Simulation summary

We ran r²SCAN-D4//PBE0-D3(BJ) on the gas-phase reaction Sr(hfac)2 + H2O → Sr(OH)(hfac) + Hhfac (hfac: hexafluoroacetylacetonato) (remark: not checked against measurements) and found that its reaction enthalpy at 298 K is 147.9 kJ/mol. When the gas-phase abstraction reaction of HfI₄ with SiH₃ to give HfI₃ and SiH₃I is calculated with ωB97M-V//ωB97X-D3(BJ) (remark: this method missed its lab check on transition metals' reaction enthalpies; strong spin-orbit coupling is left out), the reaction enthalpy at 298 K is 28.8 kJ/mol, the Gibbs energy of reaction at 100 °C and 1 bar is 19.5 kJ/mol, the Gibbs energy of reaction at 200 °C and 1 bar is 16.5 kJ/mol, the Gibbs energy of reaction at 300 °C and 1 bar is 13.4 kJ/mol and the Gibbs energy of reaction at 400 °C and 1 bar is 10.2 kJ/mol. We ran ωB97M-V//ωB97X-D3(BJ) on the gas-phase addition pathway from Nb((CH₃)₃CN)(N(CH₃)₂)3 + SiH₄ to Nb((CH₃)₃CNH)(N(CH₃)₂)3(SiH₃) (remark: not checked against measurements) and found that its reaction enthalpy at 298 K is 31.8 kJ/mol, its Gibbs energy of reaction at 100 °C and 1 bar is 87.6 kJ/mol, its Gibbs energy of reaction at 200 °C and 1 bar is 102.1 kJ/mol, its Gibbs energy of reaction at 300 °C and 1 bar is 116.4 kJ/mol and its Gibbs energy of reaction at 400 °C and 1 bar is 130.4 kJ/mol. When the gas-phase reaction TiCp2Me2 + H2O → TiCp2Me(OH) + CH4 is calculated with ωB97M-V//PBE0-D3(BJ) (remark: not checked against measurements), the reaction enthalpy at 298 K is -134.0 kJ/mol, the Gibbs energy of reaction at 298 K and 1 bar is -131 kJ/mol, the Gibbs energy of reaction at 500 K and 1 bar is -129 kJ/mol and the Gibbs energy of reaction at 700 K and 1 bar is -127 kJ/mol. We ran r²SCAN+rVV10//PBE0-D3(BJ) on the gas-phase reaction SiCl2I2 → SiCl2I + I and found that its reaction enthalpy at 298 K is 274.8 kJ/mol. We ran r²SCAN+rVV10//PBE0-D3(BJ) on the gas-phase reaction Ta(N(CH3)2)5 → TaH(N(CH3)2)4 + CH3NCH2 (remark: not checked against measurements) and found that its reaction enthalpy at 298 K is 165.3 kJ/mol. When the gas-phase reaction Al(N(CH3)2)2Br → AlH(N(CH3)2)Br + CH3NCH2 is calculated with r²SCAN-D4//PBE0-D3(BJ) (remark: not checked against measurements), the reaction enthalpy at 298 K is 169.6 kJ/mol. We ran r²SCAN+rVV10//PBE0-D3(BJ) on the gas-phase reaction Si(CH3)3(OC(CF3)(CHC(CF3)(O))) → Hhfac + Si(CH2)(CH3)2 (Hhfac: hexafluoroacetylacetone (enol)) (remark: not checked against measurements) and found that its reaction enthalpy at 298 K is 291.1 kJ/mol. We ran PBE0-D3(BJ) on the gas-phase reaction Ti(NMe2)3(OMe) → TiH(NMe2)3 + HCHO (remark: not checked against measurements) and found that its reaction enthalpy at 298 K is 253.8 kJ/mol and its reaction entropy at 298 K and 1 bar is 130 J/(mol K). When the gas-phase silylation Ni(CH2CHCH2)Cp + SiH4 → Ni(SiH3)Cp + CH3CHCH2 is calculated with ωB97M-V//ωB97X-D3(BJ) (remark: not checked against measurements), the reaction enthalpy at 298 K is 63.1 kJ/mol, the Gibbs energy of reaction at 100 °C and 1 bar is 33.9 kJ/mol, the Gibbs energy of reaction at 200 °C and 1 bar is 26.5 kJ/mol, the Gibbs energy of reaction at 300 °C and 1 bar is 19.2 kJ/mol and the Gibbs energy of reaction at 400 °C and 1 bar is 12.0 kJ/mol. When the vapor-phase ligand metathesis of CuCl with Zn(C₂H₅)₂ giving Cu(C₂H₅) and Zn(C₂H₅)Cl is calculated with ωB97M-V//ωB97X-D3(BJ) (remark: not checked against measurements), the reaction enthalpy at 298 K is -15.1 kJ/mol, the Gibbs energy of reaction at 100 °C and 1 bar is -18.0 kJ/mol, the Gibbs energy of reaction at 200 °C and 1 bar is -19.2 kJ/mol, the Gibbs energy of reaction at 300 °C and 1 bar is -20.5 kJ/mol and the Gibbs energy of reaction at 400 °C and 1 bar is -21.7 kJ/mol. We ran r²SCAN-D4//PBE0-D3(BJ) on the gas-phase reaction Al(CH3CH(CH2)CH3)F2 → Al(CH3CHCH2)F2 + CH3 (remark: not checked against measurements) and found that its reaction enthalpy at 298 K is 297.9 kJ/mol. When the gas-phase reaction Zr(OMe)3(OiPr) → Zr(OH)(OMe)3 + propene is calculated with CCSD(T)//PBE0-D3(BJ) (remark: not checked against measurements), the reaction enthalpy at 298 K is 67.7 kJ/mol. We ran PBE0-D3(BJ) on the gas-phase reaction Al(dmap)Cl2 → AlHCl2 + CH3N(CH3)CH2C(CH3)O (dmap: 1-dimethylamino-2-propoxide) (remark: not checked against measurements) and found that its reaction enthalpy at 298 K is 318.7 kJ/mol and its reaction entropy at 298 K and 1 bar is 210 J/(mol K). We ran r²SCAN+rVV10//PBE0-D3(BJ) on the gas-phase reaction CH2CHCHCCCH2 → CH2CCHCCCH2 + H (remark: not checked against measurements) and found that its reaction enthalpy at 298 K is 363.8 kJ/mol. When the gas-phase reaction W(OtBu)6 → W(OH)(OtBu)5 + Me2C=CH2 is calculated with PBE0-D3(BJ) (remark: not checked against measurements), the reaction enthalpy at 298 K is 62.2 kJ/mol and the reaction entropy at 298 K and 1 bar is 204 J/(mol K).